monoclinic zirconium dioxide (No. 14), Cu_Zr, charge 0, spin 1/2, about C1 symmetry, nucleus: Zr with 7 O at 2.05 to 2.28 Å, 2.11 Å from the atom with the most spin; r²SCAN on HSE06 geometries (remark: hardly checked against measurements for such a metal; the isotropic part is numerically unsure by about 3 MHz; the isotropic part lacks core polarization; in a test radical the isotropic part was over 25% off the all-electron value); isotropic ⁹¹Zr HFCC 11.8 MHz